Computed values

crystal & case & method & shortest Y-O distance from the solute [Å] & shortest Y-Al distance from the solute [Å] & net atomic charge of the Y solute (Bader) [e] & Voronoi polyhedral volume of the Y solute atom [Å3] \\
\hline
Y substituting for Al at the (01-12) twin boundary in corundum Al2O3 & most stable site, charge 0, one solute atom per 0.98 nm² & r2SCAN & 2.10 & 2.83 & 2.19 & 9.9 \\